First-principles data

When the aqueous reaction HF + Ge(OH)3(NHGe(OH)3) → Ge(OH)3(NH2) + GeF(OH)3 (undissociated molecules at 1 mol/L in pure water, no explicit solvent) is calculated with DLPNO-CCSD(T)/CBS//B3LYP-D4 plus ωB97M-V/SMD solvation (remark: checked against only a few measurements; the continuum hydrates HF too weakly), the Gibbs energy of reaction at 25 °C is -39.2 kJ/mol.
When the reaction producing Ga(OH)2(NH2)(H2O) plus GaF(OH)2(H2O) from Ga(OH)2(NHGa(OH)2(H2O))(H2O) and HF in aqueous medium (undissociated molecules at 1 mol/L in pure water, no explicit solvent) is calculated with PBE0-D3(BJ)/SMD//B3LYP-D4 (remark: checked against only a few measurements; the continuum hydrates HF too weakly), the Gibbs energy of reaction at 25 °C is -46.7 kJ/mol.
We ran LC-ωPBE-D3(BJ)/SMD//B3LYP-D4 on the formation of Hf(OH)4 and Ti(OH)4 from H2O and Ti(OH)3(OHf(OH)3) in an aqueous medium (undissociated molecules at 1 mol/L in pure water, no explicit solvent) (remark: checked against only a few measurements) and found that its Gibbs energy of reaction at 25 °C is 14.1 kJ/mol.
We ran PBE0-D3(BJ)/SMD//B3LYP-D4 on the aqueous reaction H3PO4 + Zr(OH)3(OSi(OH)3) → Si(OH)3(OP(O)(OH)2) + Zr(OH)4 (undissociated molecules at 1 mol/L in pure water, no explicit solvent) (remark: checked against only a few measurements) and found that its Gibbs energy of reaction at 25 °C is 20.3 kJ/mol.
When the solution-phase reaction H3PO4 + SiH(OSiH3)3 → P(O)(OH)2(OSiH(OSiH3)2) + SiH3(OH) (solvent: water) (undissociated molecules at 1 mol/L in pure water, no explicit solvent) is calculated with PBE0-D3(BJ)/SMD//B3LYP-D4 (remark: checked against only a few measurements), the Gibbs energy of reaction at 25 °C is 13.8 kJ/mol.
When the aqueous reaction H2O + SiH(OH)(GeH3)(SiH3) → Si(OH)2(GeH3)(SiH3) + H2 (undissociated molecules at 1 mol/L in pure water, no explicit solvent) is calculated with ωB97M-V/SMD//B3LYP-D4 (remark: checked against only a few measurements), the Gibbs energy of reaction at 25 °C is -75.5 kJ/mol and the electronic energy of reaction is -62.4 kJ/mol.
When the reaction of HOCl with Si(OH)2(GeH3)2 in water to give HCl and Si(OH)2(GeH3)(OGeH3) (undissociated molecules at 1 mol/L in pure water, no explicit solvent) is calculated with PBE0-D3(BJ)/SMD//B3LYP-D4 (remark: checked against only a few measurements), the Gibbs energy of reaction at 25 °C is -365.8 kJ/mol.
We ran ωB97M-V/C-PCM//B3LYP-D4 on the aqueous reaction Si(NH2)3(N(CH3)(SiH3)) + H3PO4 → SiH3(NHCH3) + Si(NH2)3(OP(O)(OH)2) (undissociated molecules at 1 mol/L in pure water, no explicit solvent) (remark: checked against only a few measurements) and found that its Gibbs energy of reaction at 25 °C is -71.9 kJ/mol.
We ran PBE0-D3(BJ)/SMD//B3LYP-D4 on the reaction of HF with SiH2(SiH3)2 in water to give SiHF(SiH3)2 and H2 (undissociated molecules at 1 mol/L in pure water, no explicit solvent) (remark: checked against only a few measurements; the continuum hydrates HF too weakly) and found that its Gibbs energy of reaction at 25 °C is -63.7 kJ/mol.
We ran ωB97M-V/C-PCM//B3LYP-D4 on the aqueous reaction H3PO4 + Si(OH)3(OAl(OH)2(H2O)) → P(O)(OH)2(OAl(OH)2(H2O)) + Si(OH)4 (undissociated molecules at 1 mol/L in pure water, no explicit solvent) (remark: checked against only a few measurements) and found that its Gibbs energy of reaction at 25 °C is -20.3 kJ/mol.
We ran r²SCAN-D4/SMD//B3LYP-D4 on the reaction of H2O2 with GeH(GeH3)2(SiH3) in water to give H2O and GeH(GeH3)2(OSiH3) (undissociated molecules at 1 mol/L in pure water, no explicit solvent) (remark: checked against only a few measurements) and found that its Gibbs energy of reaction at 25 °C is -404.8 kJ/mol.
When the reaction of H2O with Ge(OH)3(GeH3) in water to give GeH4 and Ge(OH)4 (undissociated molecules at 1 mol/L in pure water, no explicit solvent) is calculated with PBE0-D3(BJ)/SMD//B3LYP-D4 (remark: checked against only a few measurements), the Gibbs energy of reaction at 25 °C is 0.4 kJ/mol.
We ran DLPNO-CCSD(T)/CBS//B3LYP-D4 plus ωB97M-V/SMD solvation on the reaction of HF with SiH(OH)(SiH3)2 in water to give SiF(OH)(SiH3)2 and H2 (undissociated molecules at 1 mol/L in pure water, no explicit solvent) (remark: checked against only a few measurements; the continuum hydrates HF too weakly) and found that its Gibbs energy of reaction at 25 °C is -104.6 kJ/mol.
When the reaction of CH3C(O)OOH with SiF3(SnH3) in water to give CH3COOH and SiF3(OSnH3) (undissociated molecules at 1 mol/L in pure water, no explicit solvent) is calculated with ωB97M-V/SMD//B3LYP-D4 (remark: checked against only a few measurements), the Gibbs energy of reaction at 25 °C is -476.0 kJ/mol and the electronic energy of reaction is -482.2 kJ/mol.
When the aqueous reaction H3PO4 + H10O7Si5 (SMILES O[Si]1(O)O[SiH2]O[SiH2]O[SiH2]O[SiH2]O1) → Si(OH)2(OP(O)(OH)2)(OSiH2OSiH2OSiH2OSiH2OH) (undissociated molecules at 1 mol/L in pure water, no explicit solvent) is calculated with ωB97M-V/SMD//B3LYP-D4 (remark: checked against only a few measurements), the Gibbs energy of reaction at 25 °C is 21.1 kJ/mol and the electronic energy of reaction is -38.5 kJ/mol.
We ran DLPNO-CCSD(T)/CBS//B3LYP-D4 plus ωB97M-V/SMD solvation on the reaction of Si(NH2)(SiH3)2(NHSiH3) with H2O in water to give SiH3(NH2) and Si(OH)(NH2)(SiH3)2 (undissociated molecules at 1 mol/L in pure water, no explicit solvent) (remark: checked against only a few measurements) and found that its Gibbs energy of reaction at 25 °C is -33.0 kJ/mol.
We ran DLPNO-CCSD(T)/CBS//B3LYP-D4 plus ωB97M-V/SMD solvation on the reaction of H2O with InCl2(PH2)(H2O) in water to give PH3 and InCl2(OH)(H2O) (undissociated molecules at 1 mol/L in pure water, no explicit solvent) (remark: checked against only a few measurements) and found that its Gibbs energy of reaction at 25 °C is 29.8 kJ/mol.
When the reaction of H2O2 with Ge(OH)3(NH2) in water to give NH3 and Ge(OH)3(OOH) (undissociated molecules at 1 mol/L in pure water, no explicit solvent) is calculated with DLPNO-CCSD(T)/CBS//B3LYP-D4 plus ωB97M-V/SMD solvation (remark: checked against only a few measurements), the Gibbs energy of reaction at 25 °C is -1.7 kJ/mol.
We ran PBE0-D3(BJ)/SMD//B3LYP-D4 on the aqueous reaction H3PO4 + In(OH)2(OGa(OH)2(H2O))(H2O) → P(O)(OH)2(OGa(OH)2(H2O)) + In(OH)3(H2O) (undissociated molecules at 1 mol/L in pure water, no explicit solvent) (remark: checked against only a few measurements) and found that its Gibbs energy of reaction at 25 °C is -1.9 kJ/mol.
We ran ωB97M-V/SMD//B3LYP-D4 on the aqueous reaction SiF3(OSiH3) + H3PO4 → SiF3(OP(O)(OH)2) + SiH3(OH) (undissociated molecules at 1 mol/L in pure water, no explicit solvent) (remark: checked against only a few measurements) and found that its Gibbs energy of reaction at 25 °C is 25.9 kJ/mol and its electronic energy of reaction is 24.5 kJ/mol.
When the aqueous reaction between Ge(OH)3(OGeF(OH)2) and H3PO4 that yields P(O)(OH)2(OGeF(OH)2) plus Ge(OH)4 (undissociated molecules at 1 mol/L in pure water, no explicit solvent) is calculated with ωB97M-V/SMD//B3LYP-D4 (remark: checked against only a few measurements), the Gibbs energy of reaction at 25 °C is 3.2 kJ/mol and the electronic energy of reaction is 3.2 kJ/mol.
We ran PBE0-D3(BJ)/SMD//B3LYP-D4 on the aqueous reaction H2O2 + SiH2(OH)(SbH2) → H2O + SiH2(OH)(OSbH2) (undissociated molecules at 1 mol/L in pure water, no explicit solvent) (remark: checked against only a few measurements) and found that its Gibbs energy of reaction at 25 °C is -401.0 kJ/mol.
When the reaction of HBr with Ga(OH)2(SbH2)(H2O) in water to give GaBr(OH)2(H2O) and SbH3 (undissociated molecules at 1 mol/L in pure water, no explicit solvent) is calculated with ωB97M-V/SMD//B3LYP-D4 (remark: checked against only a few measurements), the Gibbs energy of reaction at 25 °C is -71.9 kJ/mol and the electronic energy of reaction is -70.1 kJ/mol.
We ran PBE0-D3(BJ)/SMD//B3LYP-D4 on the aqueous reaction H2O + Ge(OH)3(OSiH3) → SiH3(OH) + Ge(OH)4 (undissociated molecules at 1 mol/L in pure water, no explicit solvent) (remark: checked against only a few measurements) and found that its Gibbs energy of reaction at 25 °C is 0.3 kJ/mol.